- Ca4GeN4 [P2_1/c], -3% biaxial strain in the (010) plane: r2SCAN reciprocal of the direction-averaged inverse hole effective mass 1.297 m0, strain energy E_s 18.50 meV atom⁻¹, average of the two in-plane principal stresses (tension taken as positive) -6.726 GPa
- Pb2ZrHfO6 [P4mm]: r2SCAN reciprocal of the direction-averaged inverse hole effective mass 0.580 m0